First-principles data

* amorphous-phase InGaZnO4, Ga atom (neighbours O at 1.82, 1.85, 1.86 and 1.88 Å; nearest metal Ga at 2.85 Å; 4.36 Å from the defect) at an O vacancy (charge +1; the missing O was bonded to 1 In, 1 Ga and 1 Zn; nearest metals Ga at 1.8 Å, In at 2.1 Å, Zn at 2.7 Å, Zn at 3.0 Å and Ga at 3.4 Å): r2SCAN (remark: not checked against measurements; a learned potential made the glass; this method's Ga and In couplings were 30 to 70% too small in two measured radicals; the isotropic part lacks core polarization; this form is never the stable one in HSE06) isotropic average Tr(A)/3 of the ⁶⁹Ga hyperfine tensor 83.4 MHz, ⁶⁹Ga hyperfine tensor principal component with the smallest absolute value 79.4 MHz, intermediate-magnitude principal value of the ⁶⁹Ga hyperfine tensor 80.2 MHz, principal ⁶⁹Ga hyperfine coupling constant of largest magnitude 90.8 MHz
* C (Fd-3m), B on C's site next to a vacancy of C, charge -1, spin 1, about C3v symmetry, nucleus: B with 3 C at 1.57 Å, part of the defect, 2.58 Å from the atom with the most spin: PBEsol on HSE06 geometries isotropic hyperfine parameter a for ¹¹B -6.43 MHz, dipolar hyperfine coupling T of ¹¹B (A∥ = a_iso + 2T) -0.81 MHz, e²qQ/h for ¹¹B 4.01 MHz, N↑ − N↓ in the atom's Voronoi cell -0.027 electrons
* amorphous Si3N4 surface with 4.3 NH2 nm⁻² and 4.3 NH nm⁻², MoO2Cl2 adsorbed on a full inhibitor layer of trichloro(propyl)silane (bound by Si(nPr)Cl3 + H* → SiC3H7Cl2* + HCl; 2.6 per nm²), less one molecule per cell,, simulation cell cross-section 1.16 nm²: HSE06-D3(BJ)//r2SCAN+rVV10 (remark: not checked against measurements; one patch of a glass that a learned potential made; the slab has a lower form) molecular E_ads, negative for exothermic adsorption -0.71 eV
* bare alpha-Al2O3 (0001), N atom (bonded to 2 C and Zr, and to Al of the surface; one of 3 alike) of intact adsorbed Zr(NEtMe)4, adsorbed at an areal density of 0.73/nm²: HSE06 ΔSCF on r2SCAN+rVV10 geometries (remark: not checked against measurements) N 1s photoemission binding-energy shift ΔEb from the N site bonded to 2 C and Zr in an isolated TEMAZr molecule 0.85 eV